Simulation summary

Compound, Symmetry, System, Method, Result
GaP, "F4̄3m, no. 216", "As_Ga at the perfect screw dislocation, Burgers vector 1/2⟨110⟩, line along ⟨110⟩, core structure: glide set, reconstructed with a double period, one defect per 15.4 Å of line", r2SCAN, "distance from As to its nearest atom (in the bulk, charge +1) 2.44 Å; Löwdin charge of As (in the bulk, charge +1) 0.32 e; Hirshfeld moment of As (in the bulk, charge +1) 0.10 μB"
GaN, P63mc, "As on N's site at the threading edge (a-type) dislocation, Burgers vector 1/3⟨11-20⟩, line along [0001], glide plane (1-100), core structure: 8 ring, one defect per 10.4 Å of line", r2SCAN, "distance from As to its nearest atom (in the bulk, charge 0) 2.26 Å; Löwdin charge of As (in the bulk, charge 0) -0.21 e; relaxation volume (in the bulk, charge 0) 17.1 Å³"